First-principles data

Crystal; Symmetry; System; Theory; Remark; Result
amorphous SiO2 with 4.1 OH per nm²; -; "reaction O-[C3H9Si]* + MoF6 → O-MoF5* + [C3H9Si]F at a full inhibitor layer of (dimethylamino)trimethylsilane (bound by SiMe3(NMe2) + H* → SiC3H9* + C2H7N; 2.8 per nm²), less one molecule per cell,, 1.45 nm² cell, gas at 10 Pa"; transition-state theory on optB88-vdW//r2SCAN+rVV10; "not checked against measurements; an unconfirmed saddle; one patch of a glass that a learned potential made; the slab has a lower form; with estimated vibrations"; lg(k/s⁻¹) for the reaction starting from the adsorbed state, 400 °C -0.7
isolated Cu adatom on W(110) with 25% Ge in the top layer; -; -; transition-state theory on r2SCAN+rVV10; "not checked against measurements; the added element's arrangement is assumed"; "per-path rate constant for hopping in the lowest-barrier direction at 25 °C 200 s⁻¹; per-path rate constant for hopping in the lowest-barrier direction at 100 °C 20000 s⁻¹; per-path rate constant for hopping in the lowest-barrier direction at 250 °C 3.8e+06 s⁻¹; per-path rate constant for hopping in the lowest-barrier direction at 400 °C 7.1e+07 s⁻¹"
Si3N4 in non-crystalline form; -; reaction Si-N + NH3 → Si-NH2 + H-N of one molecule with one Si-N bond, at one 1.65 Å bond picked for a low transition state and for a low product, with the attacked Si bonded to 4 N, and the leaving N to 3 Si at angles of 118° and 132° to the bond; PBE0-D3(BJ) on r2SCAN+rVV10 geometries; a learned potential made the glass; "computed supercell bandgap at the Γ point prior to insertion of the molecule 4.89 eV; computed cell bandgap at the Γ point with the molecule adjacent, prior to reaction 5.06 eV"
V; Im-3m; C trapped at a vacancy, C next to 6 V; r2SCAN; "run without spin, though r2SCAN would give the crystal moments; rough, from a coarse k-mesh"; V_rel -0.5 Å3
amorphous HfO2 with 6.7 OH per 100 Å² of surface; -; "reaction [C4H9O3P]H* + HfI4 → [C4H9O3P]HfI3* + HI at a full inhibitor layer of butylphosphonic acid (bound by BuPO3H2 + OH* → PC4H10O3* + H2O; 3.3 per nm²), less one molecule per cell,, 1.19 nm² cell"; r2SCAN+rVV10; one patch of a glass that a learned potential made; "H–I distance between the reacting atoms in the transition state 1.78 Å; Hf–O distance between the reacting atoms in the transition state 2.20 Å; O–H distance between the reacting atoms in the transition state 1.44 Å; Hf–I distance between the reacting atoms in the transition state 3.11 Å"
the gas-phase dissociative electron attachment e⁻ + Rh(NH2)(OAc)2 → Rh(OAc)2⁻ + NH2; -; -; PBE0-D3(BJ)//ωB97X-D3(BJ); not checked against measurements; minimum energy thermochemically required for the reaction at 0 K 0.31 eV
rhombohedral ZnInGaO4; R3m; point defect Zr_Ga, ordered model, charge +1, no free-carrier scattering, 1e20 defects/cm³, 300 K, relaxation-time approximation; PBEsol (partly with r2SCAN force constants) + T-matrix and Boltzmann transport; "the same calculation in r2SCAN missed its lab check on dopants that give free carriers; the defect's scattering is probably a little low; the real, disordered material conducts heat much less well"; "frequency up to which the spectral thermal conductivity integrates to 50% of κ_lat 1.6 THz; phonon mean free path ℓ at which the normalised accumulated κ is 50% 210 nm"
short-circuited RhAl/BaTiO3/RhAl (001) heterostructure with Rh-terminated RhAl and with BaTiO3 in the tetragonal P4mm phase; -; 17 cation planes thick, ending in TiO2, CsCl-type RhAl strained to fit the film, abrupt single-domain model; r2SCAN+rVV10; not checked against measurements; "min. principal electrode strain for lattice matching to the film (tensile > 0) -5.7 %; max. principal electrode strain for lattice matching to the film (tensile > 0) -5.7 %"